DFT results

We ran r²SCAN+U on BaV₄O₁₀·4H₂O (space group P-1, #2) and found that its largest atomic moment is 0.68 μB, its magnetisation is 0.00 T and its lead of parallel spins over the best other order is -5 meV per magnetic atom.
When Cu5 Fe4 In10 Mn1 O25 (space group Amm2, #38) is calculated with r²SCAN+U, the density is 6.24 g/cm³ and the energy above competing phases is 11 meV/atom.